First-principles data

GW (G0W0 from r2SCAN) predicts that rhombohedral Ag₇Zr₆F₃₁ (silver zirconium fluoride) (No. 148) (-1% [11-20] uniaxial strain) has a theoretical band gap of 5.81 eV.
r2SCAN predicts that orthorhombic MoV₂C (molybdenum vanadium carbide) (No. 63) has a theoretical band gap of 0.00 eV.
OFR2 gives K2ReF6 (P-3m1) a theoretical band gap of 1.77 eV.
N12 predicts that tetragonal Co-Pt-Sn compound CoPt₆Sn (No. 123) ((001) biaxial strain, ε = +1%) has a theoretical band gap of 0.00 eV.